Sc2InAlN4 [Pmm2] was studied in mBJ (remark: doubtful), where its hole mass (harmonic mean over directions) equals 0.644 m_e.

Within RPBE, an ordered Ta₀.₂₅Nb₀.₇₅O₂(010) slab [#65] (slab thickness = 10.5 Å) is found to have a work function of 3.60 eV.

Se_As (8-fold site) in CsCu₄As₃ [#123] (on 1 of 12 sublattice sites) was studied in PBE, where its density of states within about 0.4 eV of the Fermi level equals 0.526 states/eV per atom.

an ordered Sb₂S₁.₅Te₁.₅(010) slab [#12] (slab thickness = 8.2 Å) was studied in HSE06+D3(BJ), where its calculated band gap equals 1.86 eV.